We ran r2SCAN+rVV10 on MnRhIrSi [F-43m] and found that its calculated band gap Eg is 0.00 eV.
We ran HSE on the (0 0 1) facet of LaRhAl2 [Cmcm] (slab thickness = 10.9 Å) and found that its calculated band gap Eg is 0.00 eV.
When the (0 0 1) facet of face-centered cubic Al (slab thickness = 8.0 Å) is calculated with DFT-LDA, the calculated band gap Eg is 0.00 eV. Experiment gives bulk Al (Fm-3m) a band gap of 0 eV (a metal, no gap).
We ran HSE12s on HfTiBr5I [Cm] and found that its calculated band gap Eg is 1.32 eV.
When the (10-10) facet of HfNb2C3 [P-3m1] (slab thickness = 5.5 Å) is calculated with GGA-PBEsol, the calculated band gap Eg is 0.00 eV.
When the (1 1 0) facet of Ag2GeSiS4 [Pmn21] (slab thickness = 10.3 Å) is calculated with GGA-PBEsol, the calculated band gap Eg is 1.82 eV.
We ran v2-sregTM on Na9Ta2VTe12 [P3m1] and found that its calculated band gap Eg is 0.63 eV.
We ran evGW0@PBEsol on K2NaGaH6 [Fm-3m] and found that its calculated band gap Eg is 3.12 eV.
We ran HSEsol on the (1 0 0) facet of BaAg2GaGe [P4/nmm] (slab thickness = 4.5 Å) and found that its calculated band gap Eg is 0.00 eV.
When the (1 0 0) facet of FrNaH2 [P4/nmm] (slab thickness = 18.0 Å) is calculated with HISS, the calculated band gap Eg is 3.67 eV.
When a (100)-oriented film of Ca4GeS5 (~9 Å thick, indexed on the ordered crystal's axes, outermost Ca replaced by Pb) is calculated with HSEsol, the calculated band gap Eg is 2.31 eV.
When SrPdZnGe2 [I-4m2] is calculated with OFR2, the calculated band gap Eg is 0.00 eV.
We ran GGA-PBEsol on Sr2ZnNAs [P21/m] and found that its calculated band gap Eg is 0.68 eV.
When a (0001)-oriented film of NbRu3 (around 9 angstroms thick, outermost ruthenium swapped out for platinum) is calculated with HSE, the calculated band gap Eg is 0.00 eV.
We ran r²SCAN on the (0 0 1) facet of CdZrF6 [Fm-3m] (slab thickness = 4.2 Å) and found that its calculated band gap Eg is 5.27 eV.
When Sc4SiPS2 [I-4m2] is calculated with HSE, the calculated band gap Eg is 0.00 eV.